[r2SCAN+rVV10] P6/mmm SrPd5(10-10) on Fm-3m RbBr(100): shortest interatomic distance across the interface = 2.60 angstrom, interfacial dipole = 1.88 eV
[r2SCAN+rVV10] P63/mmc V2AlC(0001) on Pa-3 CuS2(100): W_sep = 4.83 J/m2, shortest interatomic distance across the interface = 2.24 angstrom, contact potential difference Φ(V2AlC) − Φ(CuS2) = -0.40 eV
[dielectric-dependent PBE0] Mg0.6Al0.4O1.2/monolayer MoS2 heterojunction (remark: a learned potential made the glass; this method failed its lab check): calculated insulator bandgap E_g = 6.399 eV
[r2SCAN+rVV10 with HSE06 band edges] Fm-3m VN(100) on P-43m Cu3NbSe4(100) (remark: this method failed a lab check: a barrier's change between two metals on one substrate): n-SBH = 0.53 eV, p-SBH = 1.62 eV
[r2SCAN+rVV10 with HSE06 band edges] cubic ScAl3 (110)/monoclinic PaOBr3 (001) Schottky contact (remark: this method failed a lab check: a barrier's change between two metals on one substrate): n-SBH = 0.47 eV, p-SBH = 2.33 eV
[r2SCAN+rVV10 with HSE06 band edges] cubic CoSi2 (111)/SnSe (111) (Cmcm) Schottky contact (remark: this method failed a lab check: a barrier's change between two metals on one substrate): n-SBH = 0.40 eV, p-SBH = 0.09 eV
[r2SCAN+rVV10 with HSE06 band edges] film of cubic SrN2O6 (110) on tetragonal Ga2Te5 (101): valence band discontinuity ΔE_v (positive if higher in SrN2O6) = -4.26 eV, conduction band discontinuity ΔE_c (positive if higher in SrN2O6) = 0.03 eV
[r2SCAN with HSE06 band edges] ScSb on SiGe(110) (remark: this method failed its lab check): n-SBH = 0.10 eV, p-SBH = 0.93 eV
[r2SCAN+rVV10] Fm-3m HoAs(100) on P63/mcm Sc5Si3(0001): W_sep = 1.48 J/m2, shortest interatomic distance across the interface = 2.56 angstrom, contact potential difference Φ(HoAs) − Φ(Sc5Si3) = -0.23 eV
[r²SCAN] crystalline Zr3Hf electrode on Al2O3 (remark: a learned potential made the glass; this method failed its lab check): effective work function (EWF) = 3.562 eV
[a dielectric-dependent hybrid+SOC] interface of β-(Al0.125Ga0.875)2O3 with β-Ga2O3, pseudomorphic on β-Ga2O3(−201): conduction band discontinuity ΔE_c (positive if higher in β-Ga2O3) = -0.151 eV, calculated band gap of β-(Al0.125Ga0.875)2O3 = 5.247 eV, calculated band gap of β-Ga2O3 = 5.050 eV
[r2SCAN+rVV10] film of tetragonal ZnGeAs2 (110) on tetragonal Ga2AsP (112) [zincblende (110)], fit 2 (remark: not checked against measurements): valence band discontinuity ΔE_v (positive if higher in ZnGeAs2) = 0.28 eV, conduction band discontinuity ΔE_c (positive if higher in ZnGeAs2) = -0.52 eV